Computed values

## HfAlGe (Cmcm), biaxial ε∥ = +1.5%, (001) plane
SOGGA results
electronic density of states near the Fermi level (within about 0.2 eV): 0.414 states/eV per atom
energy relative to the unstrained structure: 3.488 meV atom⁻¹
mean biaxial stress (tension positive): 2.287 GPa

## Ni3Pt (P63/mmc)
optPBE-vdW results
electronic density of states near the Fermi level (within about 0.2 eV): 1.784 states/eV per atom
spin polarization ratio near the Fermi energy: -73.51 %
max. atomic spin moment ms: 0.664 μB

## TaNbIr (Fmmm)
HSEsol results
electronic density of states near the Fermi level (within about 0.2 eV): 0.637 states/eV per atom

## TiNbBi (P4/nmm)
HSE06 results
electronic density of states near the Fermi level (within about 0.2 eV): 0.340 states/eV per atom
G_Hill: 78.07 GPa
isotropic Young's modulus in the Voigt–Reuss–Hill (VRH) scheme: 196.9 GPa
single-crystal elastic constant C11: 224.6 GPa
single-crystal elastic constant C12: 90.72 GPa
single-crystal elastic constant C13: 87.03 GPa

## Pd2CuSn4 (R-3m), +3% biaxial strain in the (11-20) plane, other dimensions held
optB88-vdW results
electronic density of states near the Fermi level (within about 0.2 eV): 0.406 states/eV per atom

## VC (Cmcm), using the VB cell parameters
PBEsol results
electronic density of states near the Fermi level (within about 0.2 eV): 0.760 states/eV per atom
mean magnitude of the group velocity on the Fermi surface: 3.695 10⁵ m/s

## La6Pt2Au (P-31m)
r2SCAN results
electronic density of states near the Fermi level (within about 0.2 eV): 1.500 states/eV per atom

## YGa3 (Pm-3m), -3% biaxial strain in (001), no Poisson relaxation
LAK results
electronic density of states near the Fermi level (within about 0.2 eV): 0.387 states/eV per atom

## NbCr2InB4 (Pmmm)
r2SCAN results
electronic density of states near the Fermi level (within about 0.2 eV): 0.465 states/eV per atom

## NiSe2 (C2/m), biaxial ε∥ = +3.6%, (001) plane
HSE12 results
electronic density of states near the Fermi level (within about 0.2 eV): 0.284 states/eV per atom

## ordered Hf2TiSi0.5Ge1.5 (Amm2), -2.4% uniaxial deformation along [100]
HSE06 results
electronic density of states near the Fermi level (within about 0.2 eV): 0.537 states/eV per atom
energy relative to the unstrained structure: 6.278 meV atom⁻¹
stress along the uniaxial loading direction (positive for tension): -4.811 GPa

## BaAg2VTeS2Se (P1)
r2SCAN results
electronic density of states near the Fermi level (within about 0.2 eV): 0.377 states/eV per atom
spin polarization ratio near the Fermi energy: 100 %
max. atomic spin moment ms: 1.174 μB

## ordered Ba0.5Sr0.5RhO3 (P3m1), biaxial ε∥ = +1.2%, (0001) plane
r2SCAN results
electronic density of states near the Fermi level (within about 0.2 eV): 0.575 states/eV per atom
energy relative to the unstrained structure: 1.766 meV atom⁻¹
mean biaxial stress (tension positive): 1.909 GPa

## LaNiO3 (R-3c)
HSE06 results
electronic density of states near the Fermi level (within about 0.2 eV): 0.227 states/eV per atom

## IrGe (Pnma)
LDA results
electronic density of states near the Fermi level (within about 0.2 eV): 0.542 states/eV per atom

## TaSi2 (Cmcm), using the ZrSi2 cell parameters
OFR2 results
electronic density of states near the Fermi level (within about 0.2 eV): 0.435 states/eV per atom

## WSnS2Se2 (R3m), pressure: 4.5 GPa
MS1 results
electronic density of states near the Fermi level (within about 0.2 eV): 0.129 states/eV per atom

## A15 Nb3Ge (Pm-3n), biaxial ε∥ = -0.5%, (111) plane
WC results
remark: doubtful: the cells may differ in a second way, such as a distortion that only some of them made, so their differences needn't come from the stated change
electronic density of states near the Fermi level (within about 0.2 eV): 1.345 states/eV per atom

## Pt2Ni2AgRu3 (I4mm)
MS0 results
electronic density of states near the Fermi level (within about 0.2 eV): 1.359 states/eV per atom

## Al5N3PAs (Imm2), biaxial ε∥ = +1%, (010) plane
r2SCAN results
electronic density of states near the Fermi level (within about 0.2 eV): 0.020 states/eV per atom

## Sc4InSnC2 (P-6m2)
HSE06 results
electronic density of states near the Fermi level (within about 0.2 eV): 0.201 states/eV per atom
G_Hill: 69.86 GPa
isotropic Young's modulus in the Voigt–Reuss–Hill (VRH) scheme: 169.1 GPa
single-crystal elastic constant C11: 202.4 GPa
single-crystal elastic constant C12: 63.87 GPa
single-crystal elastic constant C13: 31.26 GPa

## HfNb2Si3Ge3 (C2)
SOGGA11 results
electronic density of states near the Fermi level (within about 0.2 eV): 0.253 states/eV per atom

## Pd5Al3 (Cmmm)
SCAN+rVV10 results
electronic density of states near the Fermi level (within about 0.2 eV): 0.331 states/eV per atom

## Sc2AlCo3 (R-3m), using the Sc2FeCo3 cell parameters
LDA results
electronic density of states near the Fermi level (within about 0.2 eV): 1.390 states/eV per atom